Calculated properties

With r2SCAN+U with independent particles and HSE06's gap, we obtain for VWO₄ [P-1] (gap: HSE06, wavelength: 589, thickness: 500) a spread of the absorption onset energy E_onset between polarisations of 0.15 eV, an absorption coefficient at 589 nm of 8.25 per μm, a theoretical maximum solar cell efficiency for a film 500 nm thick of 29.7 % and an ion-clamped dielectric constant within the independent-particle approximation (IPA) of 6.77.

Calculations on KGaSe2 [I-4m2] with r2SCAN with independent particles and HSE06's gap yield a spread of the absorption onset energy E_onset between polarisations of 0.57 eV, an ion-clamped dielectric constant within the independent-particle approximation (IPA) of 5.40, a theoretical maximum solar cell efficiency for a film 500 nm thick of 10.3 % and an absorption coefficient at 589 nm of 0.00 per μm.

Calculations on In₄SeS₃ [Cc] (gap: HSE06, wavelength: 633, thickness: 500) with r2SCAN with independent particles and HSE06's gap yield a spread of the absorption onset energy E_onset between polarisations of 0.26 eV, an absorption coefficient at 633 nm of 0.00 per μm, a theoretical maximum solar cell efficiency for a film 500 nm thick of 13.9 % and an ion-clamped dielectric constant within the independent-particle approximation (IPA) of 8.19.

With r2SCAN with independent particles and B3LYP's gap, we obtain for Li₂ZnAl₂(CN₂)₅ [C222] (gap: own, wavelength: 266, thickness: 500) a spread of the absorption onset energy E_onset between polarisations of 0.16 eV, an absorption coefficient at 266 nm of 0.00 per μm, a theoretical maximum solar cell efficiency for a film 500 nm thick of 0.0 %, an ion-clamped dielectric constant within the independent-particle approximation (IPA) of 3.00 and a constringence of 41.1.

With r2SCAN+U with independent particles and r2SCAN+U's gap, we obtain for FeGaRh₂O₆ [R3] a spread of the absorption onset energy E_onset between polarisations of 0.00 eV, an ion-clamped dielectric constant within the independent-particle approximation (IPA) of 8.84, an absorption coefficient at 589 nm of 17.32 per μm and a theoretical maximum solar cell efficiency for a film 50 nm thick of 22.5 %.

With r2SCAN with independent particles and HSE06's gap, we obtain for K2TeSe [Pnma] a spread of the absorption onset energy E_onset between polarisations of 0.09 eV, an ion-clamped dielectric constant within the independent-particle approximation (IPA) of 5.80, a theoretical maximum solar cell efficiency for a film 500 nm thick of 4.9 % and an absorption coefficient at 589 nm of 0.00 per μm.

Calculations on Dy₉S₈F₁₁ [Imm2] with r2SCAN+rVV10 with independent particles and HSE06's gap yield a spread of the absorption onset energy E_onset between polarisations of 1.32 eV, an ion-clamped dielectric constant within the independent-particle approximation (IPA) of 5.15, a theoretical maximum solar cell efficiency for a film 500 nm thick of 8.9 % and an absorption coefficient at 589 nm of 0.00 per μm.

With r2SCAN+U with independent particles and HSE06's gap, we obtain for Nb₃V₃O₈ [P2₁/m] (gap: HSE06, wavelength: 1550, thickness: 500) a spread of the absorption onset energy E_onset between polarisations of 0.32 eV, an absorption coefficient at 1550 nm of 0.00 per μm, a theoretical maximum solar cell efficiency for a film 500 nm thick of 22.7 % and an ion-clamped dielectric constant within the independent-particle approximation (IPA) of 9.01.

With r2SCAN+rVV10 with independent particles and HSE06's gap, we obtain for GaAsHI [P3m1] a spread of the absorption onset energy E_onset between polarisations of 2.00 eV, an ion-clamped dielectric constant within the independent-particle approximation (IPA) of 6.37, a theoretical maximum solar cell efficiency for a film 500 nm thick of 28.4 % and an absorption coefficient at 589 nm of 2.03 per μm.

With r2SCAN+U with independent particles and r2SCAN+U's gap, we obtain for TiVO₃ [Pna2₁] a spread of the absorption onset energy E_onset between polarisations of 0.01 eV, an ion-clamped dielectric constant within the independent-particle approximation (IPA) of 7.92, an absorption coefficient at 589 nm of 24.31 per μm and a theoretical maximum solar cell efficiency for a film 30 nm thick of 14.1 %.

With r2SCAN with independent particles and HSE06's gap, we obtain for W₁₅Te₆Se₁₄S₁₀ [P-6] a spread of the absorption onset energy E_onset between polarisations of 1.10 eV, an ion-clamped dielectric constant within the independent-particle approximation (IPA) of 12.92, a theoretical maximum solar cell efficiency for a film 500 nm thick of 22.0 % and an absorption coefficient at 589 nm of 3.76 per μm.

Calculations on NaScTi2O6 [R-3] (gap: HSE06, wavelength: 589, thickness: 500) with r2SCAN with independent particles and HSE06's gap yield a spread of the absorption onset energy E_onset between polarisations of 0.08 eV, an absorption coefficient at 589 nm of 0.00 per μm, a theoretical maximum solar cell efficiency for a film 500 nm thick of 0.0 %, an ion-clamped dielectric constant within the independent-particle approximation (IPA) of 3.73 and a constringence of 29.4.

With r2SCAN with independent particles and HSE06's gap, we obtain for Rb₃ReO₅ [P-1] (gap: HSE06, wavelength: 589, thickness: 500) a spread of the absorption onset energy E_onset between polarisations of 0.07 eV, an absorption coefficient at 589 nm of 0.00 per μm, a theoretical maximum solar cell efficiency for a film 500 nm thick of 0.0 %, an ion-clamped dielectric constant within the independent-particle approximation (IPA) of 3.07 and a constringence of 24.7.

Calculations on Ga₂Se₅ [I4/m] with r2SCAN with independent particles and HSE06's gap yield a spread of the absorption onset energy E_onset between polarisations of 0.30 eV, an ion-clamped dielectric constant within the independent-particle approximation (IPA) of 10.53, a theoretical maximum solar cell efficiency for a film 500 nm thick of 13.4 % and an absorption coefficient at 589 nm of 0.00 per μm.

Calculations on GaSe [P-3m1] with r2SCAN with independent particles and HSE06's gap yield a spread of the absorption onset energy E_onset between polarisations of 1.25 eV, an ion-clamped dielectric constant within the independent-particle approximation (IPA) of 7.42, a theoretical maximum solar cell efficiency for a film 500 nm thick of 21.4 % and an absorption coefficient at 589 nm of 1.28 per μm. When GaSe (phase not stated) is measured, the electronic permittivity is 6.55.

With r2SCAN+rVV10 with independent particles and HSE06's gap, we obtain for BaPrAuS₃ [Cmcm] a spread of the absorption onset energy E_onset between polarisations of 0.19 eV, an ion-clamped dielectric constant within the independent-particle approximation (IPA) of 6.56, a theoretical maximum solar cell efficiency for a film 500 nm thick of 8.3 % and an absorption coefficient at 589 nm of 0.00 per μm.